Calculated properties

barium thioaluminate(100) surface (space group No. 97), 7.7 Å thick film | BEEF-vdW | calculated bandgap: 3.2 eV [experiment: bulk BaAl2S4 (cubic, Pa-3): band gap 4.1 eV]
ZnHgS2, (11-20)-oriented film, about 8 Å thick, orientation given in the ordered crystal's axes, with tellurium in place of the outermost sulfur | PBEsol+D3(BJ) | calculated bandgap: 1.5 eV
Ge5Te6(110) surface (space group No. 12), 11.6 Å thick film | mTASK (remark: doubtful: the cells may differ in a second way, such as a distortion that only some of them made, so their differences needn't come from the stated change) | calculated bandgap: 0.5 eV
SrAuSbSe3 (space group P21/m) | HISS | calculated bandgap: 0.0 eV
Ag2KRbTe2 (space group No. 164) | HSE06 | calculated bandgap: 1.3 eV
Pd2Se3 (space group Cmcm), sheet, 3 layers | HSEsol | calculated bandgap: 1.1 eV
Mg2NbPd3 (space group P4/mmm), (110) surface, 4.1 Å film | r2SCAN | calculated bandgap: 0.0 eV
Sc2SbAsSTe5, two-dimensional structure | revTPSS | calculated bandgap: 0.3 eV
SnIn2Au6(100) surface (space group No. 12), 4.3 Å thick film | HISS | calculated bandgap: 0.0 eV
In4Al2P2SbAs3 (space group Pm) | HSE06 | calculated bandgap: 0.5 eV
Ba4SnS5 (space group I4/m) | ωB97X | calculated bandgap: 6.6 eV
BaSrSnTe3 (space group C2) | SOGGA | calculated bandgap: 1.5 eV
SnPdMgLi(110) surface (space group No. 216), 6.8 Å thick film | r2SCAN+rVV10 | calculated bandgap: 0.0 eV
HgCdS2(100) surface (space group No. 115), 18.6 Å thick film | HSE06 | calculated bandgap: 1.5 eV
AlNiRhMn(110) surface (space group No. 216), 6.2 Å thick film | PBEsol | calculated bandgap: 0.0 eV
Pd5S2(001) surface (space group No. 15), 10.7 Å thick film | PBEsol | calculated bandgap: 0.0 eV
Bi2In2Ba2P(010) surface (space group No. 12), 4.3 Å thick film | PBEsol | calculated bandgap: 0.0 eV
Hf5MnFe4 (space group P4/mmm), (101) surface, 12.2 Å film | PBEsol | calculated bandgap: 0.0 eV
tin disulfide (space group No. 36) | N12 | calculated bandgap: 1.4 eV [experiment: SnS2 (P-3m1): band gap 2.28 eV (single crystal, 300 K, indirect, XPS and IPES)]
PbSnGaIn9 (space group No. 25) | r2SCAN | calculated bandgap: 0.0 eV
Sn2MnY6 (space group No. 189) | r2SCAN | calculated bandgap: 0.0 eV
Hf3Co2Si3 (space group Cmcm) | HSE06 | calculated bandgap: 0.0 eV
CuAgF6(10-10) surface (space group No. 148), 4.5 Å thick film | HISS | calculated bandgap: 3.0 eV
Sn3InIr2Ca2(010) surface (space group No. 8), 6.5 Å thick film | HSE06 | calculated bandgap: 0.0 eV
Zn3Pt3Sc2Zr (space group No. 38) | LDA | calculated bandgap: 0.0 eV
CsZnI3 (space group C2/m), (110) surface, 8.2 Å film | HSE06 | calculated bandgap: 4.5 eV
AgInSe2, (11-20) film, about 9 Å thick (on the ordered crystal's own axes), with S for the outermost Se | HISS | calculated bandgap: 1.8 eV
Sc2Zr2O7 (space group C2/m) | HSE06 | calculated bandgap: 6.0 eV
Ni4Co2Zr, (101)-oriented film, ca. 11 Å thick, in the ordered crystal's own setting | HSE06 | calculated bandgap: 0.0 eV
Hf3N(11-20) surface (space group No. 182), 5.5 Å thick film | optPBE-vdW | calculated bandgap: 0.0 eV
ullmannite-type IrSbS | LDA | calculated bandgap: 1.5 eV
Au8CuTi (space group No. 12) | SG4 | calculated bandgap: 0.0 eV